Computed values

Within r2SCANh, a neutral oxygen-site vacancy in Ca₅MnO₆ in C2/m, monoclinic is found to have a net moment change per monovacancy (ΔM_vac) of 0.00 μB.
Within the study of adsorption in HSE06+D4 (starting from r2SCAN's structures), a (100) slab of C15 YNi₂ is found to have an adsorption energy of hydrogen from HSE06 with the D4 dispersion correction of -1.13 eV.
Within HSE06, cadmium germanium phosphide chalcopyrite is found to have a computed energy band gap of 1.7 eV. Experimentally, CdGeP2 (I-42d) has a band gap of 1.8 eV (chalcopyrite, 298 K).
A (001) slab of Pd₅SnSi in P4/mmm, tetragonal was studied in RPBE, where its H adsorption energy (RPBE) equals -0.28 eV, its S adsorption energy (RPBE) equals -0.848 eV and its DFT-RPBE ΔΔE_ads(H − S) equals 0.56 eV.
Sc₄In₂O₉ in P-3c1, trigonal was studied in HSE06, where its computed smallest direct gap equals 5.52 eV and its computed energy gap including spin-orbit interaction equals 5.36 eV.
Ta₂Te₃ in C2/m, monoclinic was studied in vdW-DF-cx, where its formation enthalpy equals -0.3 eV per atom.
The (131) surface of LaNi2Si in Cmcm was studied in r²SCAN, where its r2SCAN molecular adsorption energy of H₂O equals -0.85 eV.
A (0001) slab of AgBiP₂Se₆ in R-3, rhombohedral was studied in r2SCAN+rVV10, where its IP equals 5.9 eV.
Within HSE06, BiInTe in Pnma, orthorhombic (wavelength: 589) is found to have an index of refraction at λ = 589 nm (HSE06) of 4.63 and a HSE06 birefringence at 589 nm of 0.893.
Within r²SCAN, Gd₂NiRu₃ in P6₃/mmc, hexagonal is found to have a density ρ of 10.83 g/cm³, an energy relative to competing phases of 31 meV per atom, an E_coh of 5.53 eV per atom and a Fermi-level density of states of 0.70 per eV per atom.
BiInSe₃ in Cmc2₁, orthorhombic was studied in the study of doping limits (r2SCAN+rVV10, against HSE06's band edges), where its n-type dopability limit below the conduction-band minimum (CBM) equals 0.06 eV.
BiTa7O19 in P-6c2 was studied in r²SCAN, where its formation enthalpy equals -3.0 eV per atom.
ZrNbO₄ in C2/m, monoclinic was studied in a search for hops corrected in HSE06 (with a learned potential, which alone relaxed some or all structures) (remark: here with no correction for the supercell's size), where its V_O diffusion barrier E_mig for transport in all three directions at the HSE06 level equals 2.03 eV.
A (112) slab of SrMg₆Si₂ in P4/mmm, tetragonal was studied in r²SCAN (remark: on (112), next to Mg and Sr), where its H₂ dissociation barrier relative to the adsorbed molecule at the r2SCAN level equals 0.41 eV, its r²SCAN barrier height Eb for dissociative chemisorption of gaseous H₂ equals 0.311 eV and its ETS for H₂ dissociation in r2SCAN equals 0.31 eV.
CrZr₈Si₇O₃₂ in I-4, tetragonal was studied in PBE0 (remark: the magnetic order is undecided), where its largest local moment equals 1.53 μB and its magnetization equals 0.05 T.
Co₄Pt in I4/m, tetragonal was studied in r2SCAN+rVV10, where its largest local moment equals 2.03 μB, its magnetization equals 1.59 T, its abs(P(EF)) equals 73 % and its magnetic energy difference ΔE = E_other − EFM (lowest-energy other order) equals 104 meV per magnetic atom.
Within B3LYP, scheelite-type barium tungstate in I4₁/a, tetragonal is found to have a static k value of 9. Measurements on it find a static permittivity of 8.1 (scheelite, ceramic, microwave frequency).
Within r²SCAN, NiPd₄Al in Cmmm, orthorhombic is found to have a net magnetic moment μ of 0.0 μ_B/atom.
Cs₂NbSCl₅ in I4mm, tetragonal was studied in r2SCAN+rVV10, where its density ρ equals 3.52 g/cm³, its energy relative to competing phases equals -18 meV per atom and its E_coh equals 3.91 eV per atom.
Within GGA-PBEsol, the (10-1) surface of Hf3NiGe3 in C2/m (no spin) is found to have a surface formation energy of 2.0 J m-2.
Ba3Ti2O6 in I4/mmm was studied in GGA-PBEsol, where its compression modulus equals 108 GPa.
Within G₀W₀@r2SCAN, ScSbS₃ in Pnma, orthorhombic (atoms: as cut) is found to have a computed G₀W₀ gap of 2.32 eV.
Si₁₅CS₃₂ in I-4, tetragonal was studied in B3LYP, where its net magnetic moment μ equals 0.0 μ_B/atom.
Within r2SCAN+rVV10, harmonic, BaIn₂Bi in Cmcm, orthorhombic is found to have a r2SCAN frequency of the lowest optical mode at Γ (negative values denote imaginary frequencies) of -8 cm-1, a r2SCAN wavenumber of the highest optical mode at Γ excluding the non-analytical term of 144 cm-1, a lowest wavenumber of the cell-doubling phonons calculated with r2SCAN (negative if imaginary) of -13 cm-1, a wavenumber of the largest imaginary mode at the r²SCAN level (written as negative, 0 if absent) of -13 cm-1 and an ω_max (r2SCAN) of 145 cm-1.